* C₂₂H₂₄Eu₂O₁₆ (P1̄): r²SCAN+rVV10 ΔE_hull 112 meV atom⁻¹, cohesive energy 5.10 eV per atom, density 2.27 g/cm³
* C₁₃H₁₇BCl₂N₂ (Cc): r²SCAN+rVV10 ΔE_hull 176 meV atom⁻¹, cohesive energy 4.71 eV per atom, density 1.39 g/cm³